Calculated properties

- low-density a-InGaZnO$_{4}$ model with ρ = 5.53 g·cm⁻³, O atom (bonded to 1 Ga and 2 Zn; 3.61 Å from the defect) at an O vacancy (charge 0; the missing O was bonded to 1 In and 2 Ga; nearest metals Ga at 1.5 Å, In at 1.7 Å, Ga at 2.5 Å, Zn at 3.3 Å and In at 3.4 Å): DFT-r2SCAN (remark: such values missed their lab check; a learned potential made the glass) ¹⁷O quadrupole coupling constant (C_Q) 4.51 MHz, η (EFG) 0.88